| formula | symmetry | functional | result |
|---|---|---|---|
| CaIrF₆ | Fm-3m | r2SCAN meta-GGA | energy above hull 14 meV/atom; cohesive energy 4.44 eV/atom; density 3.94 g/cm³; formation energy with spin-orbit coupling -2.659 eV/atom; cohesive energy with spin-orbit coupling 4.38 eV/atom |
| Hf₆MnPt₂ | Amm2 | r2SCAN meta-GGA | volume 19.2 Å³/atom |
| Au₃ZrTe₄ | P-43m | r2SCAN+rVV10 | plasma frequency 2.66 eV; rms Fermi velocity 3.99 ×10⁵ m/s; resistivity times mean free path 28.8 ×10⁻¹⁶ Ω m² |
| Pd₅SnSb | P4/mmm | r2SCAN meta-GGA | electrons per atom (filled shells, Sb 5s) 1.5; band centre from the Fermi level (filled shells, Sb 5s) -10.62 eV; electrons per atom (filled shells, Sb 5p) 3.3; band centre from the Fermi level (filled shells, Sb 5p) -4.39 eV |
| La₅In₄Sn | P4/mmm | r2SCAN meta-GGA | interband ε2 (0.5 eV) 33; interband ε2 (0.75 eV) 38; interband ε2 (1 eV) 48; interband ε2 (1.25 eV) 36; interband ε2 (1.5 eV) 29; interband ε2 (2 eV) 23 |
| CaCr₄(PO₄)₄ | P1 | r2SCAN+U | field gradient Vzz (Ca) 3.08 ×10²¹ V/m²; field gradient's asymmetry (Ca) 0.40; quadrupole coupling size (Ca) 3.04 MHz; highest NQR line (Ca) 0.640 MHz |
| Th₂GeSe | R-3m | r2SCAN+rVV10 | states at the Fermi level per eV per atom of its element (Th 6d) 0.67; states at the Fermi level per eV per atom of its element (Th 5f) 0.40; states at the Fermi level per eV per atom of its element (Ge 4s) 0.002; states at the Fermi level per eV per atom of its element (Ge 4p) 0.13; states at the Fermi level per eV per atom of its element (Se 4p) 0.070 |
| TiCoGa | P-62m | r2SCAN meta-GGA | interband ε2 (0.5 eV) 23; interband ε2 (0.75 eV) 21; interband ε2 (1 eV) 23; interband ε2 (1.25 eV) 26; interband ε2 (1.5 eV) 28; interband ε2 (2 eV) 32 |